DFT results

- Ti2MgO5 (P2_1): r²SCAN shifted to the HSE06 gap long-wavelength index of refraction 2.09, clamped-ion dielectric permittivity ε(∞) 4.35, real part of the complex refractive index at 589 nm 2.15, static electronic birefringence 0.081, Δn(589 nm) 0.089, constringence 25; vs experiment: Ti2MgO5 (Cmcm): refractive index 2.11 (at 589 nm, least principal value)
- Fe2HPO3F2 (Pnma): r²SCAN+U shifted to the HSE06 gap long-wavelength index of refraction 1.67, clamped-ion dielectric permittivity ε(∞) 2.77, real part of the complex refractive index at 589 nm 1.68, static electronic birefringence 0.032, Δn(589 nm) 0.034, constringence 52
- La5Mo2O12 (P1): r²SCAN+U shifted to the HSE06 gap long-wavelength index of refraction 2.16, clamped-ion dielectric permittivity ε(∞) 4.66, real part of the complex refractive index at 589 nm 2.25, static electronic birefringence 0.152, Δn(589 nm) 0.207, direct absorption onset at α = 1 μm⁻¹ 1.82 eV
- benjaminite (Bi7Ag3S12): r²SCAN shifted to the HSE06 gap + spin-orbit coupling long-wavelength index of refraction 3.91, clamped-ion dielectric permittivity ε(∞) 15.3, real part of the complex refractive index at 589 nm 4.47, static electronic birefringence 0.314, Δn(589 nm) 0.955, direct absorption onset at α = 1 μm⁻¹ 0.81 eV
- HoNaRb2F6 (I4/m): r²SCAN shifted to the HSE06 gap long-wavelength index of refraction 1.44, clamped-ion dielectric permittivity ε(∞) 2.07, real part of the complex refractive index at 589 nm 1.44, static electronic birefringence 0.001, Δn(589 nm) 0.001, constringence 100
- Li2MoCl6 (R-3): r²SCAN+U+rVV10 shifted to the HSE06 gap long-wavelength index of refraction 2.04, clamped-ion dielectric permittivity ε(∞) 4.16, real part of the complex refractive index at 589 nm 2.08, static electronic birefringence 0.026, Δn(589 nm) 0.040, direct absorption onset at α = 1 μm⁻¹ 1.57 eV
- Ti2CoBa4O10 (Cmce): r²SCAN+U shifted to the HSE06 gap long-wavelength index of refraction 2.12, clamped-ion dielectric permittivity ε(∞) 4.49, real part of the complex refractive index at 589 nm 2.20, static electronic birefringence 0.071, Δn(589 nm) 0.092, constringence 17
- Cs2MnCl4 (P21/m): r²SCAN+U+rVV10 shifted to the HSE06 gap long-wavelength index of refraction 1.65, clamped-ion dielectric permittivity ε(∞) 2.73, real part of the complex refractive index at 589 nm 1.67, static electronic birefringence 0.012, Δn(589 nm) 0.013, constringence 44
- Mn6O7F5 (P1): r²SCAN+U shifted to the HSE06 gap long-wavelength index of refraction 2.17, clamped-ion dielectric permittivity ε(∞) 4.69, real part of the complex refractive index at 589 nm 2.39, static electronic birefringence 0.287, Δn(589 nm) 0.345, direct absorption onset at α = 1 μm⁻¹ 2.21 eV
- Au2CoF8 (P2_1/c): r²SCAN+U shifted to the HSE06 gap long-wavelength index of refraction 1.78, clamped-ion dielectric permittivity ε(∞) 3.17, real part of the complex refractive index at 589 nm 1.85, static electronic birefringence 0.294, Δn(589 nm) 0.346, constringence 12
- NbPdI6 (C2/m): r²SCAN+rVV10 shifted to the HSE06 gap long-wavelength index of refraction 2.70, clamped-ion dielectric permittivity ε(∞) 7.32, real part of the complex refractive index at 589 nm 3.28, static electronic birefringence 0.133, Δn(589 nm) 0.647, direct absorption onset at α = 1 μm⁻¹ 1.47 eV
- Ti3ZrCa4Si4O20 (P-1): r²SCAN shifted to the HSE06 gap long-wavelength index of refraction 1.90, clamped-ion dielectric permittivity ε(∞) 3.61, real part of the complex refractive index at 589 nm 1.94, static electronic birefringence 0.138, Δn(589 nm) 0.157, constringence 31
- Sn2PaRb3S6 (C2/m): r²SCAN+rVV10 shifted to the HSE06 gap long-wavelength index of refraction 2.45, clamped-ion dielectric permittivity ε(∞) 6.02, real part of the complex refractive index at 589 nm 2.66, static electronic birefringence 0.309, Δn(589 nm) 0.434, direct absorption onset at α = 1 μm⁻¹ 2.62 eV
- Ta3PrO9 (P2_1/m): r²SCAN shifted to the HSE06 gap long-wavelength index of refraction 2.12, clamped-ion dielectric permittivity ε(∞) 4.49, real part of the complex refractive index at 589 nm 2.17, static electronic birefringence 0.103, Δn(589 nm) 0.118, constringence 30
- HfPdKF7 (Pnna): r²SCAN shifted to the HSE06 gap long-wavelength index of refraction 1.56, clamped-ion dielectric permittivity ε(∞) 2.44, real part of the complex refractive index at 589 nm 1.58, static electronic birefringence 0.059, Δn(589 nm) 0.069, constringence 44
- PdRb2Br4Cl2 (I4/mmm): r²SCAN+rVV10 shifted to the HSE06 gap long-wavelength index of refraction 2.25, clamped-ion dielectric permittivity ε(∞) 5.05, real part of the complex refractive index at 589 nm 2.89, static electronic birefringence 0.230, Δn(589 nm) 0.708, direct absorption onset at α = 1 μm⁻¹ 2.04 eV
- ScCeCl5 (P2_1/m): r²SCAN+U shifted to the HSE06 gap long-wavelength index of refraction 2.56, clamped-ion dielectric permittivity ε(∞) 6.58, real part of the complex refractive index at 589 nm 1.42, static electronic birefringence 1.026, Δn(589 nm) 1.752, direct absorption onset at α = 1 μm⁻¹ 1.02 eV
- Ra2TeF2 (I4/mmm): r²SCAN shifted to the HSE06 gap + spin-orbit coupling long-wavelength index of refraction 2.06, clamped-ion dielectric permittivity ε(∞) 4.25, real part of the complex refractive index at 589 nm 2.16, static electronic birefringence 0.070, Δn(589 nm) 0.100, constringence 15
- Ca3Al3TaSi2O14 (P321): r²SCAN shifted to the HSE06 gap long-wavelength index of refraction 1.73, clamped-ion dielectric permittivity ε(∞) 3.00, real part of the complex refractive index at 589 nm 1.75, static electronic birefringence 0.024, Δn(589 nm) 0.026, constringence 55
- VNa2Cs3F9 (C2/m): r²SCAN+U shifted to the HSE06 gap long-wavelength index of refraction 1.52, clamped-ion dielectric permittivity ε(∞) 2.30, real part of the complex refractive index at 589 nm 1.53, static electronic birefringence 0.010, Δn(589 nm) 0.011, constringence 57
- Tl3BiF6 (C2/m): r²SCAN shifted to the HSE06 gap long-wavelength index of refraction 1.83, clamped-ion dielectric permittivity ε(∞) 3.35, real part of the complex refractive index at 589 nm 1.88, static electronic birefringence 0.017, Δn(589 nm) 0.021, constringence 24
- HIO3 (P2_12_12_1): r²SCAN+rVV10 shifted to the HSE06 gap long-wavelength index of refraction 2.06, clamped-ion dielectric permittivity ε(∞) 4.26, real part of the complex refractive index at 589 nm 2.13, static electronic birefringence 0.096, Δn(589 nm) 0.104, constringence 24; vs experiment: refractive index 1.9 (α), size of the birefringence 0.1371 (α, single crystal, at 1064 nm)
- LaNaFr2Cl6 (Fm-3m): r²SCAN+rVV10 shifted to the HSE06 gap long-wavelength index of refraction 1.68, clamped-ion dielectric permittivity ε(∞) 2.82, real part of the complex refractive index at 589 nm 1.70, constringence 46, direct absorption onset at α = 1 μm⁻¹ 6.57 eV, computed absorption threshold measured from the band-gap energy 0.09 eV
- Zn2LiNaF8 (C2/m): r²SCAN shifted to the HSE06 gap long-wavelength index of refraction 1.89, clamped-ion dielectric permittivity ε(∞) 3.57, real part of the complex refractive index at 589 nm 2.42, static electronic birefringence 0.689, Δn(589 nm) 1.397, direct absorption onset at α = 1 μm⁻¹ 2.31 eV